* HfZrSe2Te2 (P2/m, #10), two-dimensional crystal, 2 layers: r2SCAN+D3(BJ) E_vac − EF 5.05 eV
* LiTaO3 (Cmcm), (010) surface, 11.3 Å film: DFT-PBE E_vac − EF 5.20 eV
* NbSnPtSe4S2, two-dimensional crystal: SCAN (remark: doubtful) E_vac − EF 4.75 eV
* HfSnSe3Te (Cm, #8), two-dimensional crystal, 1 layer: PBE+D3(BJ) (remark: doubtful) E_vac − EF 5.36 eV
* Ni3Sn(100) surface (Pmmn, #59), 4.2 Å film: DFT (LDA) E_vac − EF 4.83 eV
* Na3In(100) surface (I4/mmm, #139), 7.3 Å film: DFT-PBEsol E_vac − EF 2.82 eV
* CoNiSi2(110) surface (Pmm2, #25), 4.3 Å film: r2SCAN+rVV10 (remark: doubtful) E_vac − EF 5.03 eV
* Mo(111) surface, 4.6 Å film: DFT-PBE E_vac − EF 3.88 eV [expt.: work function = 4.3 eV (single crystal, (111) face, thermionic emission)]
* AgCu2Sn(11-20) surface (P-6m2, #187), 6.1 Å film: DFT (LDA) (remark: doubtful: the cells may differ in a second way, such as a distortion that only some of them made, so their differences needn't come from the stated change) E_vac − EF 4.70 eV
* TiAlAs (Fdd2), (010) surface, 6.7 Å film: revPBE E_vac − EF 3.85 eV
* 1T-Nb2CS2 (P-3m1), sheet, 2 layers: PBE+rVV10L E_vac − EF 5.54 eV
* LiZrNbCu(010) surface (Pmm2, #25), 6.5 Å film: DFT-PBE E_vac − EF 3.91 eV
* TaWS4, two-dimensional crystal: DFT-PBE E_vac − EF 5.78 eV
* GeSb2Te4, neutral Ge vacancy in a sheet, 28-atom cell: DFT (LDA) (remark: doubtful) E_vac − EF 5.46 eV
* NiZnS4 (P21/c), (010) surface, 5.7 Å film: DFT-PBEsol E_vac − EF 5.09 eV
* NbS2(001) surface (I41/amd, #141), 9.5 Å film: RPBE E_vac − EF 4.93 eV
* NbWMo2S8 (Cm, #8), two-dimensional crystal, 2 layers: PBE+D3(BJ) E_vac − EF 5.87 eV
* LaNiBN (P4/nmm), (100) surface, 7.4 Å film: DFT-PBE E_vac − EF 2.95 eV
* MgTaN2, (110) film, about 9 Å thick ({100} on the underlying cubic axes): WC (remark: doubtful) E_vac − EF 2.76 eV
* BiSb3SeTe5, P substituting for Te (site 1 of 5) in a sheet, 10% P: DFT-PBE (remark: doubtful) E_vac − EF 5.05 eV
* WMoSi4(010) surface (Cmmm, #65), 11.8 Å film: DFT-PBEsol E_vac − EF 4.60 eV
* Ag2CuIn (I-4m2), (100) surface, 8.1 Å film: PBE+D3(BJ) E_vac − EF 4.24 eV
* Nb3Mo4(110) surface (C2/m, #12), 13.1 Å film: DFT-PBEsol E_vac − EF 4.36 eV
* ScTaFe(110) surface (Fmmm, #69), 4.5 Å film: DFT-PBEsol (remark: doubtful) E_vac − EF 3.75 eV